DFT results

DFT (r2SCAN) predicts that orthorhombic Zr6Co2Sn in Immm has a net magnetic moment μ of 0.21 μB per atom.
r²SCAN+rVV10 predicts that rhombohedral CsKPb2Cl6 in R3 has an electron density-of-states effective mass of 2.1 m_0, a Nc at room temperature of 7.8e+19 per cm³, an energy separation to the next conduction band of 0.01 eV, an effective mass (holes) of 0.45 m_0, a hole density-of-states effective mass of 0.43 m_0 and a Nv at room temperature of 7e+18 per cm³.
DFT (r2SCAN) gives Ba5Al9 in R-3m a K0 of 39 GPa.
DFT (r2SCAN) gives hexagonal Sr2NiAgAs2 in P-6m2 an average Bader charge of Sr of 1.43 e, an average Bader charge of Ni of -0.29 e, an average Bader charge of Ag of -0.30 e and an average Bader charge of As of -1.13 e.